Simulation summary

formula, symmetry, case, theory, remark, result
"amorphous mixed oxide of indium, gallium and zinc in the atomic proportions 3:1:2", -, "O atom (neighbours Ga at 1.87 Å (which has 5 O), Zn at 1.97 Å (4 O), In at 2.07 Å (6 O), Zn at 2.32 Å (4 O); 3.83 Å from the defect) at interstitial H (charge -1; as H on metal; nearest metals Zn at 1.7 Å, Zn at 1.7 Å, In at 3.0 Å, In at 3.2 Å and Ga at 3.3 Å)", HSE06 on r²SCAN geometries, such values missed their lab check; a learned potential made the glass; the structure isn't a minimum in HSE06; usually not the lowest form at this charge; includes a lasting rearrangement of the glass, electric quadrupole coupling constant C_Q of the O-17 nucleus -3.09 MHz; asymmetry η_Q of the quadrupole coupling tensor 0.55
pristine ruthenium (0001) substrate, -, "W atom (in F5W; bonded to 5 F, and to Ru of the surface) of the adsorbed product of the step WF6 → WF5* + F*, at a coverage of 0.99/nm²", PBEsol ΔSCF on r²SCAN+rVV10 geometries, not checked against measurements; the product may have lower forms; less sure for a transition metal in a compound, shift in W 4f7/2 core ionisation energy (binding energy plus adsorbate-free surface work function) relative to tungsten attached to 6 F in WF6 gas -6.49 eV
gas-phase dissociative attachment (e + CH3CF2CH3 → CH3 + CH3CF2⁻), -, "parent molecule: 2,2-difluoropropane", r²SCAN-D4//ωB97X-D3(BJ), not checked against measurements, 0 K thermochemical limit for the reaction 3.20 eV
TiSi, "Pnma, orthorhombic", "B diffusing interstitially, at the top of the highest barrier on the 3D diffusion pathway, 3 Si and 2 Ti neighboring B", DFT-r2SCAN, -, Bader charge on B -1.91 e; B Bader volume 12.8 Å3
"hydroxylated monoclinic ZrO2(-111), with 4.5 bridging OH per nm²", -, "reaction O-H* + O-HfCl3* → (O)2HfCl2* + HCl (later ligand exchange; following O-H* + HfCl4 → O-HfCl3* + HCl; the grafted Hf is bonded to two O and one OH of the surface), 1.33 nm² cell", r²SCAN+rVV10, the saddle may be that of another motion, TS distance between the H and Cl atoms that become bonded 1.30 angstrom; d(O–H) at the TS (bond cleaved) 2.40 angstrom; d(Hf–Cl) at the TS (bond cleaved) 2.81 angstrom; lower limit of the transition-state imaginary frequency 228 cm⁻¹
polar orthorhombic (Pca21) HfO2 with uncompensated vacancies on 4.69% of the O sites, -, "stress-free, Hf32O61 cell, uniform polarization reversal with oxygen crossing the cation planes, through Pbcm", DFT-PBEsol, not checked against measurements, "polarisation switching barrier 130.9 meV per formula unit; ΔE(reversed − initial), same dopant site occupancy 0.1 meV per formula unit; P_s = ΔP/2 along the c axis 65.7 μC cm⁻²"
P in place of one Si atom 4.4 Å below the Si-terminated tetragonal MoSi2(112) surface, -, -, rev-vdW-DF2, this method missed its lab check on pure metals, "substitutional incorporation energy (P source: gaseous PH3 minus 3/2 H2, Si sink: crystalline Si) -0.31 eV"
pristine (111) facet of Rh, -, "ordered monolayer of the phosphonic acid C12H27O3P (R-PO(OH)2 → RPO3H* + ½ H2, R = dodecyl), 1-molecule cell, 4.02 molecules/nm²", rev-vdW-DF2, this kind of calculation missed its lab check; such tilts were far too large, tail-group tilt (from surface normal) 46 °
"thermal NiSi ALD (substrate: Ni/Si-terminated NiSi(111), first pulse: CpNi(NO), second pulse: SiH2Cl2)", -, "doses: 10 Pa for 2 s then 100 Pa for 10 s, with 5 s purges", a mean-field microkinetic model on RPBE//rev-vdW-DF2 (worse than guessing on published processes), "this model missed its lab check; the model has no sink for the precursor's carbon, so any that stays limits growth; some by-products' volatility is assumed; saturation is unsure, as dense layers rebuild the surface; no growth of NiSi, with solid C favoured; that may be false, as this functional puts deposition too far uphill; not yet steady", net per-cycle Ni growth at 400 °C 0.0081 atoms/nm²; net per-cycle Si growth at 400 °C 0.00 atoms/nm²
CH3C(C)C* dissociation into CH3CC* and C* on Ir(111), -, -, rev-vdW-DF2, this method missed its lab check, activation energy from the adsorbed reactant 1.10 eV
individual nickel adatom on the surface of monolayer 1T-HfS2, -, -, r²SCAN+rVV10, this method missed its lab check on barriers, minimum activation energy for surface diffusion by hopping 1.006 eV
TiC, "Fm-3m, cubic", "randomly distributed substitutional N on C sites, 6% of C sites, equivalent to 2.9 per 100 total lattice sites", LDA on PBEsol geometries, -, "g(E_F), electronic density of states per atom at the Fermi level 0.17 states/(eV atom)"